Computed values

| Formula | Symmetry | Case | Theory | Remark | Result |
|---|---|---|---|---|---|
| orthorhombic CuTiRuO$_6$ (copper titanium ruthenium oxide) | Pna2$_1$ | (001)-oriented surface | r2SCAN | may be polar | surface energy γ 0.8 J/m^2 |
| orthorhombic Gd$_2$BeO$_4$ (gadolinium beryllium oxide) | Pnma | - | HSE06 | - | calculated energy band gap 5.3 eV |
| monoclinic HgIn$_2$Te$_2$ (mercury indium telluride) | P2$_1$/m | (001)-oriented surface | r2SCAN+rVV10 | - | surface energy γ 0.4 J/m^2 |
| sulvanite-type copper vanadium telluride (111) surface | P$\bar{4}$3m | - | r2SCAN | may be polar | surface energy γ 0.5 J/m^2 |
| cubic ZnGa$_{26}$N$_{27}$ (zinc gallium nitride) | F$\bar{4}$3m | - | r2SCAN | - | formation enthalpy -0.6 eV atom⁻¹ |
| orthorhombic MnAl$_6$ | - | - | r2SCAN | - | net spin moment 0.0 Bohr magnetons per atom |
| triclinic RbTlCa$_6$Nb$_{16}$O$_{32}$ | P1 | - | PBEsol | - | area-weighted mean surface energy from the Wulff construction 0.66 J/m^2; surface area fraction of the dominant form on the equilibrium crystal shape 73 %; Wulff shape flatness 5.18; Wulff shape elongation 1.01; particle sphericity from the Wulff construction 0.60; formation energy ΔE$_f$ for a 5 nm crystallite -2.571 eV atom⁻¹ |
| monoclinic Mo-Pd-Pt compound Mo$_9$Pd$_2$Pt | C2/m | - | PBEsol | - | theoretical density 11.58 g cm⁻³; decomposition energy (negative if stable) 81 meV per atom; electronic density of states at the Fermi level N(E$_F$) 0.65 per eV per atom |
| tetragonal NaTa$_{14}$Nb$_4$S$_4$ (sodium tantalum niobium sulfide) | P4/mmm | - | r2SCAN | - | theoretical density 11.85 g cm⁻³; decomposition energy (negative if stable) 30 meV per atom; cohesive energy per atom 6.95 eV atom⁻¹; electronic density of states at the Fermi level N(E$_F$) 0.68 per eV per atom |
| cubic thorium monoxide | Fm$\bar{3}$m | - | r2SCAN+rVV10, for its lowest face | - | E$_{surf}$ 1.45 J/m^2; WF 3.48 eV |
| cubic Dy$_6$Ni$_{16}$Si$_7$ (dysprosium nickel silicide) | Fm$\bar{3}$m | - | r2SCAN | - | modulus of elasticity in shear 38 GPa; Young's modulus (Y) 104 GPa |
| InNbO4 | P2/c | - | r2SCANh | - | net spin moment 0.0 Bohr magnetons per atom |
| monoclinic TiMoTe$_4$ (titanium molybdenum telluride) | C2/m | - | r2SCAN+D4 | - | compression modulus 29 GPa |
| orthorhombic Lu$_3$TaO$_7$ (lutetium tantalum oxide) | C222$_1$ | - | the study of doping limits (r2SCAN, against HSE06's band edges) | - | n-type Fermi-level limit below E$_C$ 1.17 eV |
| triclinic Li$_{18}$Cd$_{11}$Sn$_9$AsHS$_{39}$ | P1 | - | HSE06 | - | calculated smallest direct band-gap energy E$_g$,dir 2.75 eV; calculated band gap with SOC 2.74 eV |
| Ag2MgNb2O4F6 | P21/c | - | r2SCAN+rVV10 | - | cell volume per atom 12 Å³/atom |